hydroxylated α-Al2O3(0001), with 15.3 bridging OH per nm², reaction O-H* + O-Al(acac)2* → (O)2Al(acac)* + Hacac (later ligand exchange; following O-H* + Al(acac)3 → O-Al(acac)2* + Hacac; the grafted Al is bonded to one O and two OH of the surface), 1.37 nm² cell | HSE06-D3(BJ)//r2SCAN+rVV10 (remark: not checked against measurements) | reaction energy to the separated products 1.83 eV | reaction energy at the most stable site found, to the separated products 1.09 eV | reaction energy to the bound products, pre-desorption 0.47 eV | desorption energy of the gaseous byproduct 1.36 eV
Al2 As1 Sb1 (#115), F substitutional on Sb, atomically ordered alloy | r2SCAN+rVV10 with HSE06 band edges (remark: such peaks were too low in GaN) | Eem (radiative e⁻ capture, initial charge +2) 0.55 eV
cubic diamond (carbon), C self-interstitial, charge -2, Cs symmetry, local vibrational mode: the highest of 3 found about its light atoms, mainly a stretch of C-C | RPBE at r2SCAN's lattice (remark: the structure may be metastable in r2SCAN) | ν_harm 1862 1/cm
a single Ru adatom at a B step (with a triangular microfacet) of Re(0001) | PBEsol (remark: the same calculation in r2SCAN+rVV10 missed its lab check on barriers) | upper-terrace diffusion barrier (hopping) 0.517 eV | activation energy for adatom hopping along the foot of the step 0.585 eV | activation energy for hopping down over the step edge, starting at the upper edge 0.858 eV | Schwoebel barrier for hopping over the step edge (descent saddle less terrace saddle) 0.439 eV | activation energy for step descent via the exchange mechanism, starting at the upper edge 0.694 eV | excess energy of the exchange-descent transition state over the terrace-diffusion transition state 0.275 eV
bulk α-PbO2-type (Pbcn) GeO2 | one-shot HSE06 on r2SCAN+rVV10 orbitals and geometries (remark: not checked against measurements) | energy relative to bulk rutile (P42/mnm) 115.0 meV per cation
luzonite Ga3AlAs4 (#215), F substitutional on As, ordered phase of the alloy, optimal growth conditions for incorporation, chemical potentials of -5.05 eV (F) and -0.9 eV (As) relative to their elemental references | r2SCAN with HSE06 band edges (remark: the defect may not keep this charge in a larger cell; an unsure finite-size correction; not checked against measurements) | defect formation energy ΔHD,q (q = -3, EF = EV) 8.11 eV
amorphous indium-zinc oxide (1:1 In:Zn), O atom (bonded to 1 In and 2 Zn; to 2 In and 2 Zn without the defect; 3.62 Å from the defect) at interstitial H (charge -1; as H on metal; nearest metals In at 1.9 Å, Zn at 2.0 Å, In at 2.2 Å, In at 3.0 Å and In at 3.4 Å) | LAK on r2SCAN geometries (remark: such values missed their lab check; a learned potential made the glass; usually not the lowest form at this charge; includes a lasting rearrangement of the glass) | ¹⁷O QCC (C_Q) -2.03 MHz
H interstitial near the HfO2–Ge(001) interface, 1.4 Å into the amorphous HfO2 from interface 2, the lower (001) face of Ge against HfO2, bonded to 1 O at charge +1, bonded to 2 Hf at charge -1, Fermi level at the VBM of Ge, against H2 molecules | HISS (remark: one site in one model; not checked against measurements) | defect formation energy E_f for q = +1 -1.80 eV
Al3 Ga1 P4 (#215), Au substitutional on Al, ordered alloy, elemental reference states for all atomic chemical potentials | HSE06 (remark: not checked against measurements) | defect formation energy with EF halfway between the VBM and CBM 3.13 eV | defect charge state q (EF at midgap) -1 e | defect formation energy ΔHD,q (q = +1, EF = EV) 3.12 eV | defect formation energy ΔHD,q (q = 0, EF = EV) 3.36 eV | defect formation energy ΔHD,q (q = -1, EF = EV) 4.29 eV | defect formation energy ΔHD,q (q = -2, EF = EV) 5.68 eV
amorphous In-Ga-Zn oxide (In:Ga:Zn = 3:1:1), O atom (neighbours In at 2.12 Å (which has 4 O), In at 2.21 Å (6 O), In at 2.26 Å (5 O), In at 2.27 Å (6 O); 2.71 Å from the defect) at an O vacancy holding one H (charge 0; as H on metal; the missing O was bonded to 3 In; nearest metals In at 2.0 Å, In at 2.1 Å, In at 2.1 Å, Ga at 3.5 Å and In at 3.8 Å) | r2SCAN (remark: a learned potential made the glass; it may ionize in a larger cell; this form is never the stable one in HSE06) | Ns↑ − Ns↓ in the atom's PAW sphere 0.007 electrons | p component of the local spin magnetization in the PAW sphere 0.046 electrons
amorphous gallium-zinc oxide (5:1 Ga:Zn), O atom (bonded to 3 Ga; 2.47 Å from the defect) at interstitial H (charge -1; as H on metal; nearest metals Ga at 1.6 Å, Ga at 2.1 Å, Ga at 2.5 Å, Ga at 3.0 Å and Ga at 3.7 Å) | HSE06 on r2SCAN geometries (remark: such values missed their lab check; a learned potential made the glass; usually not the lowest form at this charge; includes a lasting rearrangement of the glass) | ¹⁷O QCC (C_Q) 5.87 MHz
an extra Ni atom in amorphous SiO2 with one OH group to six Si, charge 0, mean over cells' lowest sites | DD-PBE0 on r2SCAN geometries (remark: not checked against measurements; the glass is a bond-switching model; the glass settled further in some cells) | solution energy with a gas-phase Ni atom as reference -1.69 eV
ZrO2 on Al2O3 (both amorphous), O atom (bonded to 3 Zr at 2.00 to 2.21 Å; 4.8 Å from the defect's centre; 2.4 Å into the amorphous ZrO2 from the interface) at interstitial H (charge -1; 4.0 Å into the amorphous ZrO2 from the interface) in a stack | HSE06 (remark: one small model of the interface; includes a wider rearrangement of the stack) | q_O (IAO, ground state) -0.76 e
interphase-boundary diffusion of C along the coincidence-matched Rh(111)/Ti(0001) interface, 16:13 surface unit cells, twist angle 13.9°, in-plane strain in Ti of 1.6% and 1.6% | RPBE (remark: the same calculation in r2SCAN missed its lab check; an idealized interface; the defect probably lies lower away from the interface) | carbon interstitial migration energy in the [-101] direction 0.74 eV | carbon interstitial migration energy in the [1-21] direction 0.74 eV
arsenic triselenide (#12), Bi substitutional on Se, Wyckoff letter i, multiplicity 4, bonded to 3 As, mean bond length 2.58 Å | DD-RSH-CAM (remark: this method missed its lab check) | lowest stable charge state -1 e
adsorbed Ti monomer at a type-B step (triangular microfacet) on Rh(111) | r2SCAN+rVV10 (remark: this method missed its lab check on metal adatoms; the slab's magnetism may be an artefact) | step-foot adsorption energy, E_ads = E(slab+atom) − E(slab) − E(atom) -6.806 eV
rutile-structured TiO2 with 2 indium substituted for titanium and 2 interstitially incorporated hydrogen per 8 formula units, most stable of the arrangements considered, mechanically free, symmetry Pm | r2SCAN+rVV10 (remark: not checked against measurements; another form of the cell is lower in this method) | ECoN(In) 6 | largest deviation of In from its ideal lattice site 0.06 Å | largest deviation of O from its ideal lattice site 0.21 Å | avg. bond distance for H 0.979 Å | minimum bond length around H 0.979 Å | ECoN(H) 1
α-quartz silica (#154), Ir interstitial defect, charge 0, spin 1/2, about C1 symmetry, nucleus: O with 2 Si at 1.61 to 1.63 Å, 2.71 Å from the atom with the most spin | r2SCAN on HSE06 geometries (remark: in a test radical the isotropic part was over 25% off the all-electron value) | isotropic part of the ¹⁷O hyperfine tensor -49.1 MHz | ¹⁷O anisotropic HFCC A_aniso (A∥ = A_iso + 2A_aniso) -6.15 MHz
H3PO4-mediated Mo–O bond scission in the MoO3 model cluster MoO2(OH)-OMoO2OH in water, no extra explicit H2O, [etchant] = 1 M, pathway where the new group coordinates to the metal first | PBE0-D3(BJ)/SMD//B3LYP-D4 (remark: this method missed its lab check; includes the metal's uptake of water; the metal may hold too few waters; forms with a further bridge, which can be much lower, were left out) | ΔG(separated reactants → reactant complex) at 25 °C -8.8 kJ mol⁻¹ | relative Gibbs energy of TS1 (Mo-O formation, 25 °C, separated reactants taken as zero) 2.8 kJ mol⁻¹ | ΔG(INT1) at 25 °C relative to separated reactants (scissile bond intact, incoming non-water ligand coordinated to the metal) -8.3 kJ mol⁻¹ | relative free energy of the second transition structure (H transfer) at 25 °C, with the sum of the isolated reactants set to zero 23.2 kJ mol⁻¹ | G(INT2) − G(separated reactants) at 25 °C (bond intact, new non-aqua ligand on the metal) 20.8 kJ mol⁻¹ | free energy of the third transition state (Mo-O bond breaking) with respect to the isolated reactants at 25 °C 24.3 kJ mol⁻¹
amorphous In-Ga-Zn oxide (In:Ga:Zn = 10:1:1), O atom (bonded to 2 In and 1 Zn; 3.05 Å from the defect) at an O vacancy holding two H (charge +2; as one H on metal and a hydroxyl; the missing O was bonded to 3 In and 1 Ga; nearest metals Ga at 1.8 Å, In at 2.2 Å, In at 2.5 Å, In at 2.8 Å and In at 3.6 Å) | r2SCAN (remark: not checked against measurements; a learned potential made the glass; includes a lasting rearrangement of the glass; without the cell's charged background, about 0.2 eV higher per unit of positive charge; with the core hole its sign may differ) | ΔEB(O 1s, initial state) with respect to the pristine-film O average -0.03 eV | initial-state O 1s core-level shift (CLS) from the same atom's binding energy in the pristine structure 0.09 eV
bare C54-TiSi2(001), surface Si atom (bonded to 2 Si and 3 Ti, and to N of the adsorbate; 0.1 Å below the adsorbate-free surface's top heavy atom) beside intact adsorbed NH, coverage 0.64 per nm² | RPBE ΔSCF on r2SCAN+rVV10 geometries (remark: its lab check passed, but had no case like this; the thin slab distorts; the surface is metastable, as it has a lower form) | Si 2p3/2 binding energy (referenced to the Fermi level, calibrated to one measured line) 99.82 eV | Si 2p3/2 CLS relative to the substrate component 0.74 eV
diffusion of the pair of substitutional Ru and a vacancy on Rh sites along the Σ3 (112)[1-10] symmetric tilt grain boundary in CsCl-type RhAl | PBEsol (remark: not checked against measurements) | point-defect segregation energy from bulk RhAl (negative if exothermic) -0.03 eV
reaction Ni(Cp)* → Ni* + (Cp)* on Ni/Si-terminated NiSi(010) (axes b < a < c) | optB88-vdW//rev-vdW-DF2 (remark: the same calculation in rev-vdW-DF2 missed its lab check) | activation energy from the adsorbed reactant 0.71 eV
GaN(0001) with OH (θ = 3/4) and H2O (θ = 1/4) coadsorbed on separate top-layer Ga atoms, O atom (in C5HF6O2, which has no bond to the surface; bonded to C; accepting 2 H bonds from O; one of 2 alike) of reacted hexafluoroacetylacetone (enol) (split into C5HF6O2 (with no bond to the surface) and H (on O)), areal coverage of 0.95 per square nanometer | HSE06 ΔSCF on r2SCAN+rVV10 geometries (remark: its lab check passed, but had no case like this; the slab has an unscreened polarization field; the surface is metastable, as it has a lower form; the slab's own field lowers the top's lines by roughly 0.2 eV against the substrate's; other products may be lower) | O 1s binding energy (referenced to the vacuum level of the adsorbate-free surface, calibrated to one measured line) 536.39 eV
diniobium nitride (#162), Sn substitutional on Nb | r2SCAN (remark: not checked against measurements) | heat of solution of tin (references: bulk Sn and bulk Nb) 3.15 eV
monoclinic hafnium oxide (#14), C substitutional on O neighboring a La substitutional on Hf, O site in a shell of 4 Hf, mean radius 2.20 Å, charge states -2 and -3 with net moments of 1 μB and 0 μB respectively, the -3 state being metastable | HISS (remark: the pair isn't bound at some charges; such values missed their lab check) | vertical luminescence energy for conduction-band electron capture, initial defect charge -2 0.88 eV | E_opt (vertical), electron photoionization to the conduction band from charge -3 2.89 eV
interstitial H in the subsurface of ferromagnetic Ni(100), 1.8 hydrogen atoms per nm², in the most stable of the sites lying up to 2.15 Å under the surface | RPBE on rescaled rev-vdW-DF2 geometries (remark: the same calculation in rev-vdW-DF2 missed its lab check on pure metals) | ΔE_abs for ½ H2(g) → H(abs) (exothermic negative) 0.32 eV | ΔE relative to on-surface H 0.66 eV
zinc-blende InP (F-43m), P on In's site, charge 0, C3v symmetry | PBEsol at r2SCAN's lattice | average distance between the defect P atom and 3 neighboring P atoms (64-site supercell, single k-point) 2.271 Å
4H-silicon carbide (#186), Pd substitutional on Si, 4H polytype, charge -2, spin 1, on the hexagonal site of Si, about C3v symmetry, nucleus: Si with 4 C at 1.83 to 1.90 Å, 3.07 Å from the atom with the most spin, mean of 6 alike | PBEsol on HSE06 geometries (remark: the ground state is unsure) | atomic spin population (Voronoi partitioning) 0.029 electrons
amorphous indium-gallium oxide (2:1 In:Ga), Ga atom (bonded to 4 O at 1.84 to 1.91 Å), melt-quench model no. 8, without defects | r2SCAN with semicore states (remark: such values missed their lab check; a learned potential made the glass) | ⁷¹Ga quadrupolar coupling constant C_Q 13.0 MHz
interstitial H in amorphous In-Ge oxide (In:Ge = 5:1), mean over sites | HISS + transition-state theory with r2SCAN prefactors (remark: a learned potential made the glass; not checked against measurements; only 5 of 18 sites gave a value; in r2SCAN it would probably ionise first at some sites) | base-10 logarithm of the transition-state-theory rate (per second) for metal-bound H to hydroxyl conversion over the lowest barrier, q = -1, 100 °C 3.2 | base-10 logarithm of the transition-state-theory rate (per second) for metal-bound H to hydroxyl conversion over the lowest barrier, q = -1, 250 °C 5.9 | base-10 logarithm of the transition-state-theory rate (per second) for metal-bound H to hydroxyl conversion over the lowest barrier, q = -1, 400 °C 7.4
N-incorporated SiO2 on the polar surfaces of 4H-SiC, O atom (bonded to 2 Si at 1.58 to 1.69 Å with an angle of 145°; 2.2 Å from the defect's centre; 0.9 Å into the amorphous SiO2 from the interface at the C face (000-1) of 4H-SiC) at interstitial H (charge -1; 0.2 Å into the amorphous SiO2 from the interface at the C face (000-1) of 4H-SiC) in a stack | r2SCAN ΔSCF on HSE06 geometries (remark: atoms' shifts narrowly missed their lab check; one small model of the interface; atoms move off their sites) | O 1s chemical shift relative to the same atom in the absence of the defect -1.51 eV